{"formula": "bare Mo(110)", "case": "surface Mo atom (bonded to 10 Mo, and to S of the adsorbate; level with the adsorbate-free surface's top heavy atom) beside intact adsorbed COS, coverage 0.89 per nm²", "xc": "r²SCAN on r²SCAN+rVV10 geometries", "remark": "partly dissociated, with a bond stretched by over 18%; at best metastable, as a reacted form is lower", "Bader effective charge of molybdenum in the ground state [e]": 0.21, "Bader charge on Mo in the core-hole state, including the charge of the hole [e]": -0.24}